{"formula": "Li6PtSi2", "sg": "P3m1", "xc": "PBEsol", "mass density [g/cm^3]": 4.05, "N(E_F) [per eV per atom]": 0.37}
{"formula": "Ba2NiPdH5", "sg": "I4mm", "xc": "r²SCAN", "atomic volume [Å^3/atom]": 14}
{"formula": "Ti₂MoRu", "sg": "Fm-3m, no. 225", "xc": "r²SCAN", "average C_abs/V of a small sphere in water (λ = 700–1350 nm) [μm² per μm³]": 5.5, "average C_abs/V of a small sphere in water (λ = 400–700 nm) [μm² per μm³]": 9.8}
{"formula": "Tl₂BaSnTe₄", "sg": "I-42m, no. 121", "xc": "r²SCAN+rVV10", "static k value": 22}
{"formula": "ReC", "sg": "Pm-3m, no. 221", "xc": "PBE", "mass density [g/cm^3]": 14.06, "decomposition energy (negative if stable) [meV per atom]": 600, "cohesive energy of the solid [eV/atom]": 7.25, "N(E_F) [per eV per atom]": 0.47}
{"formula": "BaLa₂PdO₅", "sg": "P4/mbm, no. 127", "xc": "r²SCAN", "mass density [g/cm^3]": 7.09, "decomposition energy (negative if stable) [meV per atom]": -27, "cohesive energy of the solid [eV/atom]": 6.03}
{"formula": "NaAlGeSe₄", "sg": "I222, no. 23", "xc": "r²SCAN+rVV10", "magnetic moment per atom [Bohr magnetons per atom]": 0.0}
{"formula": "KTiO₂F", "sg": "Pmma, no. 51", "xc": "r²SCAN+rVV10", "mass density [g/cm^3]": 3.77, "decomposition energy (negative if stable) [meV per atom]": 9, "cohesive energy of the solid [eV/atom]": 5.72, "experiment": "KTiO2F (cubic perovskite, Pm-3m): density = 3.68 g/cm³ (X-ray density)"}
{"formula": "ScRh₂Be₃", "sg": "P6/mmm, no. 191", "xc": "r²SCAN", "remark": "the magnetic order is undecided", "max. atomic moment [μ_B]": 0.17, "magnetization [T]": 0.06, "magnitude of the spin polarisation of the Fermi-level density of states [%]": 9, "energy by which FM order is favored over the best competing order [meV per magnetic atom]": 3}
{"formula": "Hg₂SiTe₄", "sg": "I-4, no. 82", "xc": "r²SCAN+rVV10", "remark": "without LO-TO splitting", "highest optical phonon frequency at Γ [cm^-1]": 366}
{"formula": "Ca₃Cu₂S₂F₄", "sg": "I4/mmm, no. 139", "xc": "optB86b-vdW", "magnetic moment per atom [Bohr magnetons per atom]": 0.0}
{"formula": "CuI", "sg": "P-3m1", "xc": "optB86b-vdW", "magnetic moment per atom [Bohr magnetons per atom]": 0.0}